Simulation summary

[r2SCAN+rVV10] trigonal Sn2Se3 [P-3m1]: D(EF) = 0.32 per eV per atom
[DFT (r2SCAN)] tetragonal Ni9Ge2Si [P4/mmm]: shortest Ni–Ni distance = 2.44 Å, first-neighbor distance r(Ni–Si) = 2.44 Å, first-neighbor distance r(Ni–Ge) = 2.48 Å
[r2SCAN+rVV10] monoclinic Tl3La2DyTe6 [C2/m]: energy separation ΔE to the next valence band = 0.85 eV
[r2SCAN+rVV10] orthorhombic C9H19AlN2 [Pmmn]: distance to the convex hull = 139 meV/atom, cohesive energy of the solid = 4.28 eV per atom, calculated density = 1.17 g/cm3
[DFT (r2SCAN)] tetragonal SrMg3In4 [P4/mmm]: plasma energy = 6.48 eV, RMS Fermi velocity = 10.7 ×10⁵ m/s, resistivity–mean free path product (ρλ) = 13.2 ×10⁻¹⁶ Ω m², minimum plasma energy ħω_p = 6.05 eV, max. plasma freq. = 6.69 eV, ρ0λ along the best axis = 12.8 ×10⁻¹⁶ Ω m²
[DFT (r2SCAN)] BaSrNb4O12 [P4/mmm]: energy separation ΔE to the next valence band = 0.00 eV
[DFT (r2SCAN)] hexagonal BaAuSi [P-6m2]: bare intraband plasma frequency ħω_p = 4.45 eV, minimum unscreened plasma energy over polarizations = 1.35 eV, energy of the lowest plasmon mode = 3.00 eV, interband absorption edge = 0.35 eV, spectral width of the transmission window above the plasmon = 0.00 eV, negative of the ratio of the real to the imaginary part of the permittivity at 633 nm = 0.46
[DFT (r2SCAN)] Ni7AlSi2 [I4/mmm]: ε2 at 0.5 eV excluding the intraband (Drude) term = 126, ε2 at 0.75 eV excluding the intraband (Drude) term = 52, ε2 at 1 eV excluding the intraband (Drude) term = 56, ε2 at 1.25 eV excluding the intraband (Drude) term = 43, ε2 at 1.5 eV excluding the intraband (Drude) term = 32, ε2 at 2 eV excluding the intraband (Drude) term = 17
[r2SCAN + spin-orbit coupling] monoclinic Sr2Ca(BO3)2 [C2/m]: spin-splitting energy ΔE (VB) = 0.00 meV, VB spin-splitting coefficient α = 0.00 eV Å, conduction band spin-splitting energy = 0.00 meV, coefficient α of the linear-in-k spin splitting in the conduction band = 0.00 eV Å
[DFT (r2SCAN)] HfZr2NiRu2Al3 [Amm2]: calculated energy band gap = 0.00 eV
[DFT (r2SCAN)] trigonal Sr6Pt2Au [P-31m]: calculated Eg (with SOC) = 0.00 eV
[hybrid DFT (HSE06)] monoclinic Rb7Au4H [C2/m]: calculated energy band gap = 0.00 eV